DFT results

According to DD-RSH-CAM, a $\mathrm{Er_{Al}}$ center in GaAl$_7$N$_8$ (Cm, No. 8) (ordered compound, not a random alloy, Wyckoff site 2a, 4 × N at d$_{avg}$ = 1.90 Å) (remark: 4f levels left out) has a transition level above valence band (+1/0) of 0.71 eV and a transition level below conduction band (+1/0) of 5.28 eV.